Task: estimate the HSE result for O at an interstitial site near the interface between (11-20)-oriented 4H-SiC and its SiO2 overlayer (0.8 Å into the amorphous SiO2 from interface 1, bonded to 2 Si at charge +1, bonded to 2 Si at charge -2) (remark: one site in one model; its rebonding leaves an atom further out short of a bond; the defect moves or rebonds away from this site; its depth differs with its charge).
Answer: M_tot (spin) for charge state -2 0.00 μB, shortest bond distance from the O atom, to a neighbouring Si, charge state -2 1.580 Å and IAO charge on the oxygen atom (q = -2) -0.93 e

Task: estimate the r2SCAN ΔSCF on r2SCAN+rVV10 geometries result for a C atom (in C6H18N3Zr; bonded to 3 H and N; C-N 1.47 Å; one of 5 alike) of reacted ZrCp(NMe2)3 (split into C6H18N3Zr (on Al and O) and C5H5 (on Al)) on pristine α-Al2O3(0001) (coverage 0.73 per nm²) (remark: not checked against measurements; other products may be lower).
Answer: C 1s core-level shift (CLS) referenced to C with 3 H and one N as bonded neighbors in an isolated ZrCp(NMe2)3 molecule 0.06 eV

Q: What does ωB97X-D3(BJ) give for gaseous BCl2(NiPr2) (name: dichloro(diisopropylamino)borane)?
A: The distance from central B to ligand Cl is 1.780 Å, the B–N interatomic distance is 1.389 Å, the Cl–B–Cl angle is 114 °, the smallest angle between B–Cl and B–N bonds at the same B atom is 122 ° and the maximum Cl-B-N angle is 124 °.

Q: What does r²SCAN give for cleavage along a (111) plane doped with Pd at Co sites in CoSi2 [#225] (fluorite-type structure, 2.05 Pd per nm² or 1 per 4 primitive cells of the plane, neutral cell, cut between atomic planes 1.53 Å apart, with Si outermost on both sides)?
A: The ideal work of separation (rigid, fully separated) is 3.277 J/m^2.

Q: What does LAK on r2SCAN geometries give for a Ga atom (with a share of the trapped electrons; neighbours O at 1.96, 1.96 and 1.99 Å; nearest metal Zn at 2.32 Å; 2.84 Å from the defect) at interstitial H (charge -1; as a hydroxyl; nearest metals In at 2.6 Å, Ga at 2.8 Å, In at 2.9 Å, Ga at 3.0 Å and In at 3.1 Å) in amorphous In-Ga-Zn oxide (In:Ga:Zn = 2:3:1) (remark: such values missed their lab check; a learned potential made the glass; metals trap two of the electrons, and in HSE06 such forms are almost never as stable as charge +1; includes a lasting rearrangement of the glass)?
A: The ⁷¹Ga QCC (C_Q) is -32.8 MHz and the asymmetry ηQ of the quadrupole coupling tensor is 0.50.

Task: estimate the rev-vdW-DF2 on r2SCAN+rVV10 geometries result for lone Cd atom on a substrate-free pristine 1T-PtS2 single layer (remark: not checked against measurements; the highest hop lies on one face, not in the crossing).
Answer: penetration barrier through the sheet from the landing site 2.93 eV

Task: estimate the r2SCAN ΔSCF result for Si on Ge's site next to Si on Ge's site in rutile GeO2 [P42/mnm] (charge 0, atom: Si with 6 O at 1.79 to 1.88 Å, part of the defect) (remark: such values missed their lab check; the frozen core may make Si's shifts 10 to 20% too large).
Answer: ΔEB(Si 2p) relative to Si_Ge (q = 0) 0.03 eV, initial-state Si 2p binding-energy shift with respect to the Si_Ge defect with charge 0 0.03 eV and final-state contribution to the Si 2p core-level shift relative to Si on the Ge site in charge state 0 0.00 eV

Task: estimate the RPBE on r2SCAN geometries result for interstitial Zn in TiSi2 [Cmcm] (remark: not checked against measurements).
Answer: dissolution energy of Zn, referenced to bulk Zn 3.55 eV

Q: What does HSE give for nitrogen on the arsenic site in ordered AlSb0.5As0.5 [#115] (an ordered alloy)?
A: The sole stable charge state is 0.00 e.

Q: What does r2SCAN+rVV10 give for the etch step COF2(g) → COF (on 1 N) + F (on 1 Si) (COF2 breaking its C-F bond) on β-Si3N4(10-10) (clean surface) (1.32 nm² cell)?
A: The zero-point vibrational energy (ZPVE) correction to the barrier height from the adsorbed state is -0.06 eV, the ΔE_ZPE of the transition state vs. separated reactants is 0.00 eV, the ΔZPE_ads (before reaction) is 0.07 eV and the ΔZPE_rxn (separated reactants → product) is 0.03 eV.

Task: estimate the ωB97M-V/SMD//B3LYP-D4 result for the first transition state in aqueous cleavage of the Si-O bond of Si(CH3)(OH)2-OSiH3 (cluster model of a low-k organosilicate) by HF2⁻ (2 further explicit waters, etchant at 1 mol/L, associative path; at this point: Si-F forms).
Answer: Wiberg index of the scissile Si–O bond to the leaving group 0.62, IAO partial charge of the central Si 1.81 e, intrinsic atomic orbital (IAO) charge of the departing oxygen -1.04 e and Si-F WBO (bond being formed) 0.23

Task: estimate the harmonic transition-state theory on optB88-vdW//rev-vdW-DF2 result for MoI4* + H* → MoI3* + HI* on Mo(110) predosed to 10.7 H per nm² (1.12 nm² cell) (remark: the same calculation in rev-vdW-DF2 missed its lab check on clean surfaces' barriers; it may split as it lands; the barrier may be too high, as the path starts above the reactants' lowest state; close to its periodic image, so may depend on the cell's size; only an estimate, as no saddle converged; may be too fast, as any rise to the separated fragments isn't counted).
Answer: 200 °C forward rate constant per site at unit coverages, log10(k/s⁻¹) -11.9, 300 °C forward rate constant per site at unit coverages, log10(k/s⁻¹) -7.5 and 400 °C forward rate constant per site at unit coverages, log10(k/s⁻¹) -4.4

Task: estimate the rev-vdW-DF2 result for chlorine abstraction from adsorbed Al(N(CH3)2)2Cl by the aluminum/ruthenium-terminated (110) face of RuAl to leave Al(N(CH3)2)2 and Cl on the surface.
Answer: dTS(Al-Cl), breaking bond 2.81 Å, imaginary frequency of the transition state (magnitude, rigid slab) 105 1/cm, net charge on the adsorbate at the saddle point (Bader partitioning) 0.09 e and ΔZPE‡ (forward) -0.12 eV

Task: estimate the CCSD(T)//ωB97X-D3(BJ) result for the gas-phase dissociation ZrF4(C2H4) → ZrF3(C2H4) + F (remark: not checked against measurements).
Answer: bond dissociation energy at 0 K 6.13 eV

Task: estimate the HSE result for Lu7Pd2Te2 [Imm2] (r2SCAN structure, axes a < c < b).
Answer: ballistic conductance per unit area across the (111) plane 0.420 ×10¹⁵ S/m²

Q: What does LC-ωPBE-D3(BJ)/SMD//B3LYP-D4 give for the aqueous GeH2(SiH3)-SiH3 + F⁻ reaction (Ge–Si cleavage, SiGe cluster model) (6 further explicit waters, etchant at 1 mol/L, direct path with no adduct) (remark: this method missed its lab check; rough, as its top isn't a saddle; ωB97M-V's barriers for Ge and SiGe are far above those from measured etch rates)?
A: The Δ‡G at 25 °C (greatest increase from the reactants or any preceding local minimum) is 177.8 kJ mol⁻¹ and the log10 of the reaction rate per bond in 1/s from the Eyring equation at 25 °C with 1 M etchant is -18.4.

Task: estimate the PBE0-D3(BJ) on r2SCAN+rVV10 geometries result for one CO2 molecule in TiSi2O6 with an amorphous structure (at one cell's bottleneck, in a ring of 2 Ti, 4 Si and 6 O atoms, centred 2.3 Å from the nearest atom of the undisturbed glass, closest contact C to O 2.51 Å) (remark: not checked against measurements; a learned potential made the glass; bonds of the glass change; for the intact gas, which may also react with the glass).
Answer: Ea for permeation (highest transition state on the easiest route through the glass vs. the free gas) 1.02 eV and diffusion barrier (highest point on the lowest-barrier path through the glass, relative to the lowest-energy site) 1.50 eV

Task: estimate the r²SCAN result for Mg on Hf's site next to Sn on Hf's site in monoclinic HfO2 [P21/c] (charge -2).
Answer: mean Bader charge per atom for 2 O atoms lying 3.5 Å from the defect center -1.31 e, Bader charge of one Hf atom 3.9 Å from the defect center 2.63 e and Bader charge of one Hf atom 4.0 Å from the defect center 2.63 e

Task: estimate the rev-vdW-DF2 result for SiH3N(CH3)2 adsorbed on Ru/Si-terminated CsCl-type RuSi(110) precovered with 6.2 CO per nm² (0.97 nm² cell) (remark: this method missed its lab check on clean surfaces; the surface itself rearranges; an adsorbed state may be short-lived).
Answer: adsorption energy E_ads (negative = bound) -1.45 eV

Task: estimate the r2SCAN+rVV10 on rescaled r2SCAN geometries result for interstitial phosphorus (P_{i}) diffusion in RhSi [#62] (at rest P takes a site of Si and pushes that atom out) (remark: not checked against measurements; the lowest interstitial has a host atom off its site, which may take a high barrier to reach; in the undisturbed crystal it would dissolve less, bind to vacancies more strongly and perhaps move faster; one hop wasn't confirmed by a DFT saddle, so a barrier may be higher; reaching this path from the most stable site may cost more).
Answer: classical energy barrier to three-dimensional migration (no ZPE) 1.38 eV and activation energy for three-dimensional migration including r2SCAN zero-point energy 1.37 eV

Task: estimate the B3LYP-D4/C-PCM result for the fourth intermediate in the aqueous cleavage of the Si-O bond of Si(NH2)3-OSiH3 (a cluster model of silicon oxynitride) by HF with HCl (3 further explicit waters, etchant at 1 mol/L, its parts already together, associative path; at this point: adduct).
Answer: Si–O(leaving group) distance 1.981 Å, Si-F bond length (entering group) 1.702 Å and angle subtended at the central atom by the added group and the leaving group 82 °

Task: estimate the DD-PBE0 on HSE06 geometries result for the lithium-scandium pair (Li_{Mg}–Sc_{Mg}) in periclase (MgO) (charge +1, spin 1/2, about Cs symmetry) (remark: HSE06, which gave the structure, may spread the hole too far).
Answer: summed spin population Σρ(Li) 0.00 electrons, summed spin population Σρ(Mg) -0.02 electrons, summed spin population Σρ(O) 1.02 electrons and summed spin population Σρ(Sc) 0.00 electrons

Q: What does r²SCAN give for Si-site V at the Si-core Frank partial dislocation of vacancy character in SiC [#186] (4H polytype, Burgers vector 1/4[0001], line along ⟨11-20⟩, fault plane (0001), lowest core structure found, one defect per 12.3 Å of line) (remark: this method missed its lab check in Si)?
A: The binding energy to the dislocation in charge state 0 (positive = attractive) is 1.25 eV, the binding energy to the dislocation in charge state +1 (positive = attractive) is 1.15 eV and the binding energy to the dislocation in charge state -1 (positive = attractive) is 1.40 eV.

Q: What does r2SCAN+rVV10 give for the reaction SiHCl2* → SiHCl* + Cl* (decomposition of an adsorbed fragment; the group's Cl moves to a surface Ge atom that is three or more bonds from its site, and its Si atom bonds to a surface Ge atom that is two bonds from its site) at the two atoms of one dimer (Ge-SiHCl2 and Ge-H) on (001)-(2×1) surface of Ge, clean away from the reaction site (2.56 nm² cell) (remark: not checked against measurements; the reference surface relaxed to a lower form)?
A: The reaction energy for forming the product at the most favorable site found is 0.01 eV.

Task: estimate the PBEsol ΔSCF on r2SCAN+rVV10 geometries result for a surface Cu atom (bonded to 2 O, and to Si of the adsorbate; 0.3 Å below the adsorbate-free surface's top heavy atom) beside reacted Si2H6 (split into SiH3 (on Cu and O) and SiH3 (on Cu)) on pristine Cu2O(111) (coverage 0.81 per nm²) (remark: its lab check passed, but had no case like this; another termination may be more stable; the surface is metastable, as it has a lower form; includes a rearrangement of the slab; other products may be lower; less sure for a transition metal in a compound).
Answer: Cu 2p3/2 binding energy shift relative to the substrate peak 0.38 eV

Task: estimate the HSE06 on r2SCAN+rVV10 geometries result for Hf0.5Zr0.5O2 in the tetragonal P42/nmc structure with Sc replacing 6.25% of the cations and Cl replacing 3.12% of the anions (stress-free, one quasi-random Hf15Zr15Sc2O62Cl2 cell) (remark: not checked against measurements; the tetragonal cell is distorted, and is tetragonal only on average).
Answer: highest occupied level relative to that of the polar Pca2_1 phase, aligned at the anions 0.21 eV and conduction band edge relative to that of the polar Pca21 phase, with levels aligned at the anions 0.01 eV

Q: What does r²SCAN give for an O atom (bonded to 1 In and 2 Ga at 1.85 to 2.01 Å) in amorphous In-Ga-O with In:Ga = 1:5 (defect-free, quenched sample 5) (remark: such values missed their lab check; a learned potential made the glass)?
A: The ¹⁷O C_Q is 5.16 MHz and the asymmetry ηQ of the quadrupole coupling tensor is 0.48.

Q: What does ωB97M-V/SMD//B3LYP-D4 give for Ge-Ge bond cleavage in Ge(GeH3)(OH)2-GeH3 (a cluster model of germanium) by HF2⁻ in aqueous solution (1 further explicit water, etchant at 1 mol/L, associative path) (remark: this method missed its lab check; with so few waters the barrier may be far off; ωB97M-V's barriers for Ge and SiGe are far above those from measured etch rates)?
A: The Δ‡G at 25 °C (greatest increase from the reactants or any preceding local minimum) is 112.8 kJ mol⁻¹, the log10 of the reaction rate per bond in 1/s from the Eyring equation at 25 °C with 1 M etchant is -7.0 and the log_10 of the second-order transition-state theory rate constant per bond in M⁻¹ s⁻¹ (25 °C, dilute limit) is -7.0.

Task: estimate the r²SCAN result for Ca on Ga's site next to interstitial Ga in beta-Ga2O3 [C2/m] (charge +2, on the Ga site with 4 O at 1.84 to 1.87 Å and the Ga site with 6 O at 1.94 to 2.07 Å, atom: O with 4 Ga at 1.88 to 2.22 Å and 1 Ca at 2.59 Å, 1.8 Å from the defect).
Answer: ground-state Bader charge of O -1.32 e and change in O Bader charge relative to the perfect crystal -0.01 e

Q: What does r2SCAN on r2SCAN+rVV10 geometries give for the reaction S-S + CH3OH → S-OCH3 + H-S of one molecule with one S-S bond in GeS2 with an amorphous structure (at the bond with the lowest transition state found) (remark: barely checked against measurements; a learned potential made the glass; probably about 0.2 eV too low, to judge by coupled cluster on molecules; a higher saddle may lie on the way)?
A: The barrier height from the molecule's lowest-energy configuration adjacent to the bond is 2.35 eV.

Task: estimate the r2SCAN on r2SCAN+rVV10 geometries result for a C atom (in C6H18N3Ti; bonded to 3 H and N; one of 6 alike) of the adsorbed product of the step O-H* + Ti(NMe2)4 → O-Ti(NMe2)3* + HNMe2 on dimerized (100) face of Si0.5Ge0.5, each dimer carrying OH on its silicon atom and H on its germanium atom, with the OH groups zigzagging from side to side along the row (coverage 0.82 per nm²) (remark: one random arrangement of the alloy; the product may have lower forms).
Answer: Bader charge on C in the ground state 0.44 e, Bader charge on core-ionised C, counting the hole's positive charge -0.73 e, Bader electron gain ΔN of the adsorbate in response to core ionization (overestimates the transferred charge) 0.11 and CLS_max − CLS_min for C 1s over like atoms (initial state) 0.11 eV

Task: estimate the PBEsol ΔSCF on r2SCAN+rVV10 geometries result for an O atom (in CH2O; bonded to C, and to 2 Ta of the surface) of the adsorbed product of the step OMe* → H2C=O* + H* (earlier: OMe is adsorbed alone) on adsorbate-free Ta (110) facet (coverage 0.81 per nm²) (remark: not checked against measurements; the product may have lower forms).
Answer: core-level O 1s binding-energy shift (relative to O bonded to H and C in gaseous MeOH, after adding the adsorbate-free surface's work function) -2.61 eV